First-principles data

According to DFT-r2SCAN, tetragonal CoFeMgP2 (space group I-4m2) has a Fe 3d partial density of states at the Fermi level per eV per Fe atom of 0.60, a Co 3d partial density of states at the Fermi level per eV per Co atom of 0.35 and a P 3p partial density of states at the Fermi level per eV per P atom of 0.14.

At the DFT-r2SCAN level, orthorhombic Sc3YP4 (space group Cmmm) shows an Y 4d partial density of states at the Fermi level per eV per Y atom of 0.11, a Sc 3d partial density of states at the Fermi level per eV per Sc atom of 0.11 and a P 3p partial density of states at the Fermi level per eV per P atom of 0.080.

At the DFT-r2SCAN level, Rh5PdGa4 (space group P4/mmm) shows a Rh 4d partial density of states at the Fermi level per eV per Rh atom of 0.74, a Pd 4d partial density of states at the Fermi level per eV per Pd atom of 1.24, a Ga 4s partial density of states at the Fermi level per eV per Ga atom of 0.017 and a Ga 4p partial density of states at the Fermi level per eV per Ga atom of 0.088.

According to DFT-r2SCAN, tetragonal InNi4Y2Ge3 (space group P-4m2) has an Y 4d partial density of states at the Fermi level per eV per Y atom of 0.61, a Ni 3d partial density of states at the Fermi level per eV per Ni atom of 0.59, an In 5s partial density of states at the Fermi level per eV per In atom of 0.037, an In 5p partial density of states at the Fermi level per eV per In atom of 0.28, a Ge 4s partial density of states at the Fermi level per eV per Ge atom of 0.024 and a Ge 4p partial density of states at the Fermi level per eV per Ge atom of 0.35.

At the DFT-r2SCAN level, orthorhombic Au14PdAs (space group Amm2) shows a Pd 4d partial density of states at the Fermi level per eV per Pd atom of 0.45, an Au 5d partial density of states at the Fermi level per eV per Au atom of 0.10, an As 4s partial density of states at the Fermi level per eV per As atom of 0.072 and an As 4p partial density of states at the Fermi level per eV per As atom of 0.78.

At the DFT-r2SCAN level, tetragonal Ag2Pt2B (space group P4/mbm) shows a Pt 5d partial density of states at the Fermi level per eV per Pt atom of 0.11, an Ag 4d partial density of states at the Fermi level per eV per Ag atom of 0.028 and a B 2p partial density of states at the Fermi level per eV per B atom of 0.096.

At the DFT-r2SCAN level, tetragonal AlGa4Ag3Sr2 (space group P-4m2) shows a Sr 4d partial density of states at the Fermi level per eV per Sr atom of 0.46, an Ag 4d partial density of states at the Fermi level per eV per Ag atom of 0.077, a Ga 4s partial density of states at the Fermi level per eV per Ga atom of 0.047, a Ga 4p partial density of states at the Fermi level per eV per Ga atom of 0.55 and an Al 3p partial density of states at the Fermi level per eV per Al atom of 0.25.

At the DFT-r2SCAN level, Eu2ZnP2 (space group Cmc21) shows a Eu 5d partial density of states at the Fermi level per eV per Eu atom of 0.073, a Eu 4f partial density of states at the Fermi level per eV per Eu atom of 0.26, a Zn 3d partial density of states at the Fermi level per eV per Zn atom of 0.002 and a P 3p partial density of states at the Fermi level per eV per P atom of 0.032.

According to DFT-r2SCAN, orthorhombic Sc4Sb3As (space group Cmmm) has a Sc 3d partial density of states at the Fermi level per eV per Sc atom of 0.19, a Sb 5s partial density of states at the Fermi level per eV per Sb atom of 0.001, a Sb 5p partial density of states at the Fermi level per eV per Sb atom of 0.094, an As 4s partial density of states at the Fermi level per eV per As atom of 0.00 and an As 4p partial density of states at the Fermi level per eV per As atom of 0.062.

At the DFT-r2SCAN level, trigonal MgScB (space group P-3m1) shows a Sc 3d partial density of states at the Fermi level per eV per Sc atom of 1.32 and a B 2p partial density of states at the Fermi level per eV per B atom of 0.13.

According to DFT-r2SCAN, Mg3Zn8Ga (space group R3m) has a Zn 3d partial density of states at the Fermi level per eV per Zn atom of 0.008, a Ga 4s partial density of states at the Fermi level per eV per Ga atom of 0.12 and a Ga 4p partial density of states at the Fermi level per eV per Ga atom of 0.29.

According to DFT-r2SCAN, Y2Rh12As7 (space group P-3) has an Y 4d partial density of states at the Fermi level per eV per Y atom of 0.53, a Rh 4d partial density of states at the Fermi level per eV per Rh atom of 0.85, an As 4s partial density of states at the Fermi level per eV per As atom of 0.038 and an As 4p partial density of states at the Fermi level per eV per As atom of 0.28.

At the r²SCAN+rVV10 level, rhombohedral Sc3LiI8 (space group R-3m) shows a Sc 3d partial density of states at the Fermi level per eV per Sc atom of 0.91 and an I 5p partial density of states at the Fermi level per eV per I atom of 0.035.

At the DFT-r2SCAN level, tetragonal In2ZnMgSr (space group I4mm) shows a Sr 4d partial density of states at the Fermi level per eV per Sr atom of 0.56, a Zn 3d partial density of states at the Fermi level per eV per Zn atom of 0.008, an In 5s partial density of states at the Fermi level per eV per In atom of 0.067 and an In 5p partial density of states at the Fermi level per eV per In atom of 0.47.

According to DFT-r2SCAN, orthorhombic ReUB4 (space group Cmmm) has a U 6d partial density of states at the Fermi level per eV per U atom of 0.13, a U 5f partial density of states at the Fermi level per eV per U atom of 1.34, a Re 5d partial density of states at the Fermi level per eV per Re atom of 0.28 and a B 2p partial density of states at the Fermi level per eV per B atom of 0.052.

At the DFT-r2SCAN level, tetragonal ZnPt9Y2 (space group P4/mmm) shows an Y 4d partial density of states at the Fermi level per eV per Y atom of 0.25, a Pt 5d partial density of states at the Fermi level per eV per Pt atom of 0.79 and a Zn 3d partial density of states at the Fermi level per eV per Zn atom of 0.010.

According to DFT-r2SCAN, RbCd(SO4)2 (space group P-3) has a Cd 4d partial density of states at the Fermi level per eV per Cd atom of 0.22, a S 3p partial density of states at the Fermi level per eV per S atom of 0.002 and an O 2p partial density of states at the Fermi level per eV per O atom of 0.99.

According to DFT-r2SCAN, monoclinic Sc6SeS5 (space group C2/m) has a Sc 3d partial density of states at the Fermi level per eV per Sc atom of 0.81, a Se 4p partial density of states at the Fermi level per eV per Se atom of 0.069 and a S 3p partial density of states at the Fermi level per eV per S atom of 0.053.

At the r²SCAN+rVV10 level, monoclinic Y6Si2Te3S (space group C2/m) shows an Y 4d partial density of states at the Fermi level per eV per Y atom of 0.54, a Si 3p partial density of states at the Fermi level per eV per Si atom of 0.10, a Te 5s partial density of states at the Fermi level per eV per Te atom of 0.002, a Te 5p partial density of states at the Fermi level per eV per Te atom of 0.078 and a S 3p partial density of states at the Fermi level per eV per S atom of 0.043.

According to DFT-r2SCAN, tetragonal Au4PtY5 (space group P4/mmm) has an Y 4d partial density of states at the Fermi level per eV per Y atom of 0.62, a Pt 5d partial density of states at the Fermi level per eV per Pt atom of 0.22 and an Au 5d partial density of states at the Fermi level per eV per Au atom of 0.081.

According to DFT-r2SCAN, tetragonal Sn2Ir2Sr (space group I4/mmm) has a Sr 4d partial density of states at the Fermi level per eV per Sr atom of 0.23, an Ir 5d partial density of states at the Fermi level per eV per Ir atom of 0.28, a Sn 5s partial density of states at the Fermi level per eV per Sn atom of 0.034 and a Sn 5p partial density of states at the Fermi level per eV per Sn atom of 0.18.

At the DFT-r2SCAN level, Sc2ZrRh5Si2 (space group P4/mbm) shows a Sc 3d partial density of states at the Fermi level per eV per Sc atom of 0.36, a Zr 4d partial density of states at the Fermi level per eV per Zr atom of 0.27, a Rh 4d partial density of states at the Fermi level per eV per Rh atom of 0.24 and a Si 3p partial density of states at the Fermi level per eV per Si atom of 0.19.

According to DFT-r2SCAN, Eu2Zn2P3 (space group C2/m) has a Eu 5d partial density of states at the Fermi level per eV per Eu atom of 0.096, a Eu 4f partial density of states at the Fermi level per eV per Eu atom of 0.24, a Zn 3d partial density of states at the Fermi level per eV per Zn atom of 0.003 and a P 3p partial density of states at the Fermi level per eV per P atom of 0.051.

At the DFT-r2SCAN level, tetragonal WNbTa2 (space group P4/mmm) shows a Ta 5d partial density of states at the Fermi level per eV per Ta atom of 0.80, a Nb 4d partial density of states at the Fermi level per eV per Nb atom of 1.18 and a W 5d partial density of states at the Fermi level per eV per W atom of 0.79.

According to DFT-r2SCAN, orthorhombic Pt2Mo (space group Cmcm) has a Mo 4d partial density of states at the Fermi level per eV per Mo atom of 0.61 and a Pt 5d partial density of states at the Fermi level per eV per Pt atom of 0.30.

At the DFT-r2SCAN level, monoclinic Al8CoFe2 (space group C2/m) shows a Fe 3d partial density of states at the Fermi level per eV per Fe atom of 0.68, a Co 3d partial density of states at the Fermi level per eV per Co atom of 0.55 and an Al 3p partial density of states at the Fermi level per eV per Al atom of 0.16.

At the DFT-r2SCAN level, orthorhombic Al3Ag2Y3 (space group Cmcm) shows an Y 4d partial density of states at the Fermi level per eV per Y atom of 0.82, an Ag 4d partial density of states at the Fermi level per eV per Ag atom of 0.070 and an Al 3p partial density of states at the Fermi level per eV per Al atom of 0.51.

According to DFT-r2SCAN, tetragonal SnZrTe (space group I4/mmm) has a Zr 4d partial density of states at the Fermi level per eV per Zr atom of 1.09, a Sn 5s partial density of states at the Fermi level per eV per Sn atom of 0.032, a Sn 5p partial density of states at the Fermi level per eV per Sn atom of 0.17, a Te 5s partial density of states at the Fermi level per eV per Te atom of 0.013 and a Te 5p partial density of states at the Fermi level per eV per Te atom of 0.059.

At the DFT-r2SCAN level, orthorhombic Al3GaLa2 (space group Pmm2) shows a La 5d partial density of states at the Fermi level per eV per La atom of 0.93, a La 4f partial density of states at the Fermi level per eV per La atom of 0.054, a Ga 4s partial density of states at the Fermi level per eV per Ga atom of 0.010, a Ga 4p partial density of states at the Fermi level per eV per Ga atom of 0.23 and an Al 3p partial density of states at the Fermi level per eV per Al atom of 0.24.

According to DFT-r2SCAN, tetragonal AlNi6Ti (space group P4/mmm) has a Ti 3d partial density of states at the Fermi level per eV per Ti atom of 0.16, a Ni 3d partial density of states at the Fermi level per eV per Ni atom of 0.67 and an Al 3p partial density of states at the Fermi level per eV per Al atom of 0.081.

According to DFT-r2SCAN, La2Ni3RhGa4 (space group P-4m2) has a La 5d partial density of states at the Fermi level per eV per La atom of 0.75, a La 4f partial density of states at the Fermi level per eV per La atom of 0.088, a Ni 3d partial density of states at the Fermi level per eV per Ni atom of 0.50, a Rh 4d partial density of states at the Fermi level per eV per Rh atom of 0.41, a Ga 4s partial density of states at the Fermi level per eV per Ga atom of 0.049 and a Ga 4p partial density of states at the Fermi level per eV per Ga atom of 0.50.

At the DFT-r2SCAN level, Mg7Cu (space group P-6m2) shows a Cu 3d partial density of states at the Fermi level per eV per Cu atom of 0.052.